Computed values

- monoclinic HfO2 (space group P21/c), Rh on Hf's site: DFT-HSE06 (remark: less sure for a partly filled d or f shell; the host's gap may be too narrow) transition level above valence band (+1/0) 0.87 eV, transition level below conduction band (+1/0) 4.81 eV, transition level above valence band (0/-1) 1.78 eV, transition level below conduction band (0/-1) 3.90 eV
- Ti_ads on free-standing monolayer puckered SnS: rev-vdW-DF2 (remark: the same atoms are lower as another defect; one charge is never the lowest in HSE06 (negative U); such values missed their lab check) transition level above valence band (+1/0) 1.11 eV, transition level below conduction band (+1/0) 0.40 eV, transition level relative to the vacuum level (+1/0) -3.69 eV
- α-aluminum fluoride (space group R3̄c), point defect Cuᵢ: r2SCAN with HSE06 band edges (remark: a lower state may be missing; less sure for a partly filled d or f shell; an unsure finite-size correction; the host's gap may be too narrow) transition level above valence band (+2/+1) 2.86 eV, transition level below conduction band (+2/+1) 7.65 eV
- zinc-blende boron phosphide, point defect Ru_B: r2SCAN with HSE06 band edges (remark: less sure for a partly filled d or f shell) transition level above valence band (+1/0) 1.27 eV, transition level below conduction band (+1/0) 0.69 eV, transition level above valence band (0/-1) 1.76 eV, transition level below conduction band (0/-1) 0.20 eV
- HfZrO4 (space group Cmmm), interstitial Ti: r2SCAN with HSE06 band edges (remark: a lower state may be missing; less sure for a partly filled d or f shell; the host's gap may be too narrow) transition level above valence band (+3/+2) 3.56 eV, transition level below conduction band (+3/+2) 1.74 eV, transition level above valence band (+2/+1) 4.21 eV, transition level below conduction band (+2/+1) 1.08 eV
- 1T-HfS2 (space group P-3m1), Ge on S's site: DFT-HSE06 transition level above valence band (0/-1) 1.42 eV, transition level below conduction band (0/-1) 0.42 eV
- β-gallium oxide (space group C2/m), (N_O + Vac_O) complex, in its lowest form at each charge: DFT-r2SCAN (remark: its two charges lie on unlike sites or axes; not checked against measurements) transition level above valence band (+2/+1) 0.69 eV, pressure coefficient of the transition level's height above the valence band (+2/+1) 3 meV/GPa, pressure coefficient of the transition level's depth below the conduction band (+2/+1) 42 meV/GPa
- tetragonal GeSi₃ (space group P4̄m2), point defect Be_Ge, an ordered alloy: DD-RSH-CAM (remark: may be too deep; this method missed its lab check) transition level above valence band (-1/-2) 0.58 eV, transition level below conduction band (-1/-2) 0.32 eV
- vanadium on B's site in free-standing monolayer h-BN: DFT-HSE06 (remark: such values missed their lab check) transition level above valence band (+1/0) 0.92 eV, transition level relative to the vacuum level (+1/0) -5.65 eV, transition level above valence band (0/-1) 4.22 eV, transition level relative to the vacuum level (0/-1) -2.35 eV
- amorphous Zr₂Al₂O₇ with one added Ru atom, mean over cells' lowest sites: DD-PBE0 on r2SCAN geometries (remark: not checked against measurements; a learned potential made the glass) transition level above valence band (+4/+3) 2.09 eV, transition level above valence band (+3/+2) 2.91 eV, transition level above valence band (+2/0) 3.79 eV, transition level above valence band (0/-1) 5.03 eV
- adatom of Bi on free-standing pentagonal monolayer PdSe₂: r2SCAN+rVV10 (remark: such values missed their lab check) transition level above valence band (+1/0) 0.24 eV, transition level below conduction band (+1/0) 1.37 eV, transition level relative to the vacuum level (+1/0) -5.37 eV, transition level above valence band (0/-1) 1.38 eV, transition level below conduction band (0/-1) 0.23 eV, transition level relative to the vacuum level (0/-1) -4.24 eV
- Ti substitution at W paired with a neighbouring H adatom, free-standing 2D 2H-WS₂: r2SCAN+rVV10 with spin–orbit coupling (remark: the same atoms are lower as another defect; such values missed their lab check) transition level above valence band (0/-1) 0.55 eV, transition level below conduction band (0/-1) 1.16 eV, transition level relative to the vacuum level (0/-1) -5.17 eV
- beta-Si3N4 (space group P63/m), C on Si's site, in its lowest form at each charge: DFT-r2SCAN (remark: one charge would lose its carrier to a band; not checked against measurements) transition level above valence band (+1/0) 0.00 eV, pressure coefficient of the transition level's height above the valence band (+1/0) -39 meV/GPa, pressure coefficient of the transition level's depth below the conduction band (+1/0) 53 meV/GPa
- interstitial O in amorphous InGaZnO4 of low density (4.75 g/cm³), at a site where it rests at charge 0 as a peroxide ion, with O bonded to Ga at 1.89 Å, In at 2.15 Å, and O bonded to Zn at 2.05 Å, In at 2.22 Å: DFT-r2SCAN (remark: a learned potential made the glass; not checked against measurements, and a related check on crystals missed; one site in one model; includes a lasting rearrangement of the glass) transition level above valence band (0/-2) 0.34 eV
- wurtzite beryllium oxide, point defect Cu_Be: r2SCAN with HSE06 band edges (remark: less sure for a partly filled d or f shell; a charge may not be stable; an unsure finite-size correction; the host's gap may be too narrow; this method missed its lab check) transition level above valence band (-1/-3) 9.34 eV, transition level below conduction band (-1/-3) 0.22 eV
- zinc-blende ZnSe (space group F-43m), P on Zn's site: G₀W₀@r2SCAN + r2SCAN relaxation energies (remark: the host's gap may be too narrow; not converged with the cell's size; not checked against measurements) transition level above valence band (+2/+1) 0.54 eV, transition level above valence band (+1/0) 1.76 eV, transition level above valence band (0/-1) 2.19 eV [measured: ZnSe (F-43m): defect level above the valence band 0.68 eV (for P, acceptor)]
- O interstitial in amorphous In-Ga-Zn-O (In:Ga:Zn = 3:1:1), at a site where it rests at charge 0 as a peroxide ion, with O bonded to Ga at 2.08 Å, In at 2.11 Å, and O bonded to In at 2.18 Å, In at 2.24 Å, In at 2.43 Å: DFT-r2SCAN (remark: a learned potential made the glass; not checked against measurements, and a related check on crystals missed; one site in one model) transition level above valence band (0/-2) 0.49 eV
- nitrogen substituting for sulfur in a free-standing 2H Janus MoSSe single layer: r2SCAN+rVV10 with spin–orbit coupling (remark: such values missed their lab check) transition level above valence band (+1/0) -0.08 eV, transition level below conduction band (+1/0) 1.67 eV, transition level relative to the vacuum level (+1/0) -5.89 eV, transition level above valence band (0/-1) 0.86 eV, transition level below conduction band (0/-1) 0.73 eV, transition level relative to the vacuum level (0/-1) -4.95 eV
- 2H-WSe₂ (monolayer, free-standing), defect: SH_Se: DFT-HSE06 (remark: such values missed their lab check) transition level above valence band (+1/0) 1.25 eV, transition level below conduction band (+1/0) 0.82 eV, transition level relative to the vacuum level (+1/0) -4.22 eV, transition level above valence band (0/-1) 2.22 eV, transition level below conduction band (0/-1) -0.14 eV, transition level relative to the vacuum level (0/-1) -3.26 eV
- alpha-quartz silica (space group P3₂21), (B_Si + C_Si) complex, in its lowest form at each charge: DFT-HSE06 (remark: the pair may not be bound; its two charges lie on unlike sites or axes; not checked against measurements) transition level above valence band (0/-1) 3.35 eV, pressure coefficient of the transition level's height above the valence band (0/-1) -274 meV/GPa, pressure coefficient of the transition level's depth below the conduction band (0/-1) 379 meV/GPa
- rhombohedral Bi₃SbTe₆ (space group R3̄m), point defect Alᵢ, an ordered alloy: r2SCAN+rVV10 with HSE06 band edges (remark: a lower state may be missing; spin-orbit coupling matters here, and is left out; this method missed its lab check) transition level above valence band (+3/+1) 0.38 eV, transition level below conduction band (+3/+1) 0.32 eV
- rutile TiO2 (space group P42/mnm), K on Ti's site: DFT-HSE06 (remark: the host's gap is unsure) transition level above valence band (+1/-1) 0.65 eV, transition level below conduction band (+1/-1) 2.76 eV, transition level above valence band (-1/-3) 1.22 eV, transition level below conduction band (-1/-3) 2.18 eV
- an adatom of Li on free-standing monolayer InSe: rev-vdW-DF2 (remark: depends on the cell's size; such values missed their lab check) transition level above valence band (0/-1) 2.26 eV, transition level below conduction band (0/-1) -0.80 eV, transition level relative to the vacuum level (0/-1) -3.90 eV
- 4H-silicon carbide (space group P6₃mc), point defect Mo_Si, on the quasi-cubic site of Si, net spin 2 μB at charge 0 and 3 μB at charge -1: DD-r2SCAN (remark: the spin is unsure) transition level above valence band (0/-1) 3.25 eV, transition level below conduction band (0/-1) 0.25 eV